Simulation summary

According to GGA-PBEsol, SrPdAlSi2 [I-4m2] has a V/N of 18 A^3/atom.

According to PET-OMAD-S (machine-learned potential), Ti2S [P63/mmc] has a heat of formation of -1.1 eV/atom.

At the SevenNet-l3i5 (machine-learned potential) level, BaLaNi2Sb2 [P-3m1] (remark: without LO-TO splitting) shows a highest optical phonon frequency at Γ of 161 cm⁻¹.

At the HSE level, In2SnPb [I-4m2] (remark: doubtful) shows a ⟨vF⟩ of 10.82 10⁵ m/s.

At the r²SCAN level, TaWN2 [P31m] (remark: doubtful) shows a room-temperature resistivity of 111 μΩ cm.

At the N12 level, Na2Be2PAs [P-6m2] (remark: without LO-TO splitting) shows a highest optical phonon frequency at Γ of 643 cm⁻¹.

At the mBJ level, Na2CuAs [Cmcm] (ε_[001] = +1%, uniaxial) shows a calculated band gap of 1.4 eV.

According to r²SCAN, Hf3SnO8 [P-43m] has a lowest zone-center optical phonon frequency (negative if imaginary) of 111.9 cm⁻¹.